Simulation summary

According to vdW-DF3-opt2, Zn2SiO4 [R-3, rhombohedral] has an E_f of -2.17 eV per atom. In experiments on Zn2SiO4 (R-3), the formation enthalpy is -1643.1 kJ/mol (298 K).
According to MS2, the nickel sulfide Ni3S2 [R32, rhombohedral] has an E_f of -0.28 eV per atom. As measured, it has a formation enthalpy of -203 kJ/mol (trigonal, 298 K).